First-principles data

r2SCAN gives antipolar orthorhombic (Pbca) Hf0.5Zr0.5O2 with La on 6.25% of the cation sites and compensating vacancies on 1.56% of the O sites (clamped to the polar phase's (001) plane at +1% biaxial strain, in its own lowest orientation, one quasi-random Hf15Zr15La2O63 cell) (remark: not checked against measurements) a relative energy (polar Pca2_1 film = 0) of -8.0 meV per formula unit. r2SCAN+rVV10 predicts that a Si dangling bond (backed by three O) near the interface of SiO2 on Si0.75Ge0.25(110) strained to Si (4.3 Å into the amorphous SiO2 from interface 2, total charge 0, reaction: Si• + H2 → Si-H + H) (remark: one path at one site in one model; the same calculation in HSE06 missed its lab check) has an ETS − E(DB⁰) − E(H₂, gas) of 0.44 eV and an E(separated products) − E(separated reactants) of 0.40 eV. LAK on r2SCAN geometries gives an O atom (bonded to 4 Zn at 1.88 to 2.06 Å) in low-density non-crystalline InGaZnO₄ (mass density 4.75 g/cm³) (sample 1, generated by quenching, no defect introduced) (remark: such values missed their lab check; a learned potential made the glass) a C_Q (e²qQ/h) of ¹⁷O of -2.05 MHz. DD-RSH-CAM gives strontium substituting for zirconium in monoclinic zirconium dioxide (P2₁/c) an E(2-/0) - E_VBM of 1.98 eV and an E_CBM - E(2-/0) of 4.31 eV. LC-ωPBE-D3(BJ)/SMD//B3LYP-D4 predicts that the aqueous cleavage of the Si-Si bond of SiH3-SiH3 (a cluster model of silicon) by NH3 (3 further explicit waters, etchant at 1 mol/L, direct path with no adduct) (remark: this method missed its lab check; no saddle was found, so a constrained structure stands in for it) has a Gibbs free energy of the first transition state (Si-N bond formation and Si-Si bond cleavage) relative to the separated reactants at 25 °C of 153.4 kJ mol⁻¹. binary-encounter-Bethe (BEB) theory on Hartree-Fock orbitals with an ωB97M-V threshold predicts that gaseous CoMe(CO)3 (name: tricarbonyl(methyl)cobalt) (remark: not checked against measurements; its ionization threshold is unsure; Hartree-Fock's electronic state may differ from DFT's; a ground state's spin is unsure) has a total electron ionization (EI) cross-section maximum of 13.9 Å² and an electron energy at which the ionization cross section peaks of 97 eV. HSE06 (partly with r2SCAN force constants) + T-matrix and Boltzmann transport predicts that a vacancy on As's site in zinc-blende AlAs (F-43m) (charge +3, no free-carrier scattering, 1e20 defects/cm³) (remark: the same calculation in r2SCAN missed its lab check on dopants that give free carriers; the defect's scattering is probably a little low; a lower structure may have been missed; this charge state may not be the stable one) has a phononic thermal conductivity kph at 200 K of 28.3 W/m-K, a phononic thermal conductivity kph at 400 K of 18.4 W/m-K and a phononic thermal conductivity kph at 600 K of 14.4 W/m-K. r2SCAN on r2SCAN+rVV10 geometries gives the adsorbed product of the step Zr-O-H* + Hf(NMe2)4 → Zr-O-Hf(NMe2)3* + HNMe2 (earlier: ZrCl4 binds at O-H and loses Cl as HCl, then H2O replaces the grafted group's Cl with OH, releasing HCl (three times)) on OH-terminated α-cristobalite SiO₂(101) bearing 4.9 single Si–OH groups per square nanometer (coverage = 0.61/nm2) (remark: the product may have lower forms) an adsorbate-induced vacuum level shift relative to the adsorbate-free surface of -0.61 eV. DD-PBE0 predicts that one H atom captured in an O vacancy in a-InGaZnO_x (In:Ga:Zn = 5:1:6) (averaged over sites) (remark: a learned potential made the glass; not checked against measurements) has an energy change per H on filling the vacancy from H₂ gas (negative if energy is released), charge state 0 when empty and +1 when filled, EF = EC of -0.20 eV and an energy change per H on filling the vacancy from H₂ gas (negative if energy is released), charge state +2 when empty and +1 when filled, EF = EC of -0.55 eV. LAK on r2SCAN geometries predicts that an O atom (bonded to 1 In, 1 Ga and 1 Zn; 1.66 Å from the defect) at interstitial H (charge -1; as a hydroxyl; nearest metals In at 2.6 Å, In at 2.6 Å, Ga at 2.6 Å, In at 3.0 Å and In at 3.1 Å) in a-InGaZnO (In:Ga:Zn = 2:1:1) (remark: such values missed their lab check; a learned potential made the glass; it may ionize in a larger cell; metals trap two of the electrons, and in HSE06 such forms are almost never as stable as charge +1; includes a lasting rearrangement of the glass) has a C_Q (e²qQ/h) of ¹⁷O of 1.41 MHz. optB88-vdW//rev-vdW-DF2 gives Th2S3-type titanium(III) oxide (remark: not checked against measurements) a formation energy per atom of -3.17 eV atom⁻¹. When Ti2O3 (β, R-3c) is measured, the formation enthalpy is -1520.9 kJ/mol (298 K). r2SCAN gives an O atom (bonded to 3 In and 1 Ga at 1.85 to 2.28 Å) in amorphous In-Ga-O with In:Ga = 1:1 (sample 4, generated by quenching, no defect introduced) (remark: such values missed their lab check; a learned potential made the glass) a C_Q (e²qQ/h) of ¹⁷O of -2.02 MHz and an EFG asymmetry parameter η of 0.70. HSE06//r2SCAN+rVV10 gives AlN(0001), with NH2 on three in four of the top Al atoms and NH3 on the rest, after replacing 6.0 NH2 per nm² by Br (1.00 nm² cell) (remark: a rebuilt layer, which a real surface needn't reach; the polar slab has an unscreened field) a valence band edge of the top half of the slab, referenced to the vacuum level of -6.69 eV. HSE06 ΔSCF on r2SCAN+rVV10 geometries predicts that a C atom (in C6H18N3Sn; bonded to 3 H and N; one of 6 alike) of the adsorbed product of the step Si-H* + Sn(NMe2)4 → Si-Sn(NMe2)3* + HNMe2 on hydrogen-passivated Si(100)-2×1 surface with a single H on every dimer atom (coverage = 0.85/nm2) (remark: not checked against measurements; the product may have lower forms) has a C 1s core-level shift (CLS) referenced to C with 3 H and one N as bonded neighbors in the isolated Sn(NMe2)4 molecule of -1.15 eV. LC-ωPBE-D3(BJ)/SMD//B3LYP-D4 with no outer waters predicts that the aqueous conversion of [Hf(HO2)(O2)(OH)3(H2O)]²⁻ (distorted pentagonal bipyramidal, singlet, ligand bound by 3 O, protonated at O) to [Hf(HO2)(O2)(OH)3]²⁻ (trigonal prismatic, singlet, ligand bound by 3 O, protonated at O) (balanced by liquid water; ligand, in any protonation state: peroxide) (remark: not checked against measurements) has a standard Gibbs energy change at 25 °C of -9.1 kJ mol⁻¹. r2SCAN on r2SCAN+rVV10 geometries predicts that a Mo atom (in F5Mo; bonded to 5 F, and to 2 O of the surface) of reacted MoF6 (split into F5Mo (on Hf and O) and F (on Hf)) on bare monoclinic HfO2(-111) (coverage 0.76 per nm²) (remark: other products may be lower) has a ground-state partial charge on Mo from Bader analysis of 3.03 e.